Computed values

r2SCAN + spin-orbit coupling run on Sc4CoIr2Zn in R-3m finished: orbital moment of Co for c-axis magnetisation = 0.045 μ_B, Co orbital magnetic moment (spin quantization axis along a) = 0.043 μ_B
DFT (r2SCAN) run on Sc4Co2In5 in P2/m finished: TC = 296 K, magnon band width = 697 meV
DFT (r2SCAN) run on W2Ir5Pt in Amm2 finished: platinum electric field gradient (Vzz) = -3.65 ×10²¹ V/m², EFG asymmetry (Pt) = 0.40
HSE06 + spin-orbit coupling run on YZnPO in R-3m finished: relaxation-time-normalized electrical conductivity of the undoped crystal at 900 K = 4.1e-05 ×10¹⁸ per Ω m s
DFT (r2SCAN) run on Zr2Pt2Ga in C2/c finished: platinum electric field gradient (Vzz) = 24.8 ×10²¹ V/m², EFG asymmetry (Pt) = 0.21
r2SCAN+rVV10 run on Ag2CdSnSeS3 in Cm finished: RMS atomic displacement (Ag, a axis, 298 K) = 0.217 Å, √⟨u_b²⟩ of Ag at 298 K = 0.261 Å, root-mean-square displacement of silver along the c axis at 298 K = 0.211 Å, RMS atomic displacement (Cd, a axis, 298 K) = 0.152 Å, √⟨u_b²⟩ of Cd at 298 K = 0.146 Å, root-mean-square displacement of cadmium along the c axis at 298 K = 0.168 Å
r2SCAN+U shifted to the HSE06 gap run on CoV3O8 in P1 finished: n(589 nm) at 26° from the a axis = 2.54, principal index of refraction at λ = 589 nm with vibration direction 24° from c = 2.66, RI at 589 nm (vibration direction 22° from b) = 3.00
DFT (r2SCAN) run on Ca2PdAuP2 in P-6m2 finished: Au quadrupolar coupling magnitude = 614 MHz, frequency of the uppermost Au NQR line = 307 MHz
r2SCAN with HSE06 band edges run on Bi12GeO20 in I23, Pb-on-Bi substitution (Pb_Bi), at the defect's most favorable μ limit (remark: further charges may be stable) finished: formation energy with the Fermi level at midgap = 0.23 eV
r2SCAN + spin-orbit coupling run on CaBi2F12 in P-1, p-type conduction (remark: The holes are so heavy that they may hop rather than move in bands, which the calculation assumes) finished: maximum PF/τ at 300 K = 5.5 ×10¹⁰ W/(m K² s), maximum PF/τ at 600 K = 5.3 ×10¹⁰ W/(m K² s), maximum PF/τ at 900 K = 4.8 ×10¹⁰ W/(m K² s)
DFT (r2SCAN) run on La2Ru3Ir in R-3m, 193Ir Mössbauer resonance finished: Ir quadrupole splitting = -3.85 mm/s, iridium electric field gradient (Vzz) = -25.0 ×10²¹ V/m², EFG asymmetry (Ir) = 0.00
r2SCAN + spin-orbit coupling run on CuSe2Cl in P21/c, CB electrons (remark: The undoped crystal's own electrons and holes change the coefficient by 10 μV/K or more up to 10¹⁸ per cm³ at 600 K and up to 10¹⁹ at 900 K, and the second set's often at heavier doping and lower temperature too. Those values hang on the gap, and on giving electrons and holes the same relaxation time. r2SCAN usually makes a gap too narrow) finished: Seebeck coefficient α for a doping density of 1e+21/cm³ at 300 K = -41 μV/K
DFT (r2SCAN) run on La3Pt2Zn2Ge4 in Immm, neutral Ge vacancy, site 4j at 0.5 0 0.19, Ge-rich (remark: ends as Zn on Ge's site, 5.0 Å from a vacancy of Zn) finished: change in total magnetic moment = 0.0 μ_B
r2SCAN+rVV10 run on monoclinic Ni3Sn4(100) deposited on orthorhombic SnWO4(100) (remark: this method failed a lab check: work of separation) finished: W_sep = 0.55 J m-2
HSE06 + spin-orbit coupling run on tetragonal platinum monoxide, CB electrons finished: maximum PF/τ at 300 K = 21 ×10¹⁰ W/(m K² s), maximum PF/τ at 600 K = 57 ×10¹⁰ W/(m K² s), maximum PF/τ at 900 K = 93 ×10¹⁰ W/(m K² s)
DFT (r2SCAN) run on BaRuV2O8 in C2/m finished: nearest-neighbour V–O distance = 1.66 Å, nearest-neighbour Ru–O distance = 1.96 Å, nearest-neighbour Ba–O distance = 2.74 Å
DFT (r2SCAN) run on Ti2PtCu in P21/m finished: platinum electric field gradient (Vzz) = 13.0 ×10²¹ V/m², EFG asymmetry (Pt) = 0.09
r2SCAN + spin-orbit coupling run on InS in R3m finished: intrinsic σ/τ along the a axis at 600 K = 1.6e-05 ×10¹⁸ per Ω m s, ratio of c-axis electrical conductivity to relaxation time at 600 K without doping = 3.5e-05 ×10¹⁸ per Ω m s
r2SCAN shifted to the HSE06 gap run on Cs4Pu3Si4O17 in C2/m finished: absorption coefficient at 589 nm from direct transitions = 4.6 per μm
r2SCAN with HSE06 band edges run on cubic strontium titanium oxide, Ti antisite on the Sr site (Ti_Sr), at the defect's most favorable μ limit (remark: further charges may be stable; The perfect crystal gains by a distortion that a defect or a carrier set off in another calculation, so it is probably unstable at 0 K, and these numbers are for the undistorted form) finished: formation energy with the Fermi level at midgap = -1.30 eV
r2SCAN+rVV10 with HSE06 band edges run on orthorhombic Bi2GeO5(100) on orthorhombic CaMnO3(010) (remark: this method missed its lab check) finished: electron barrier from CaMnO3 into Bi2GeO5 = 1.89 eV
DFT (r2SCAN) run on CaAu3Ga in Pa-3, 197Au Mössbauer resonance finished: Au quadrupole splitting = -2.13 mm/s, gold electric field gradient (Vzz) = -19.4 ×10²¹ V/m², EFG asymmetry (Au) = 0.47
RPA run on LaAuSb2 in P4/nmm, lattice parameters and atomic positions from r2SCAN+rVV10 finished: bulk modulus B = 78 GPa
DFT (r2SCAN) run on TlAgMnBr5 in C2/c finished: spin wave stiffness parameter Dsw = 244 meV Å², Aex = 1.6 pJ/m